Simulation summary

HgMg₇S₆Se₂ in P3m1 by r2SCAN-L => cell volume per atom 23.7 Å³/atom
ZrNbFe₂P₂ in Pmn2₁, [001]–[010] shear strain: +4.5% by GGA-PBEsol (remark: doubtful: the average over energy may be far from the value at the Fermi level itself, and can even change the other way) => average DOS within approximately ±0.4 eV of the Fermi level 0.655 states/eV per atom
Sc₆CrIr₅ in Immm, under an applied pressure of 1.5 GPa by GGA-PBEsol => net spin moment 0.24 μB per atom
Ta₂W₄Mo in R3̄m, uniaxial [0001] strain of +2.4% by LAK => average DOS within approximately ±0.2 eV of the Fermi level 0.320 states/eV per atom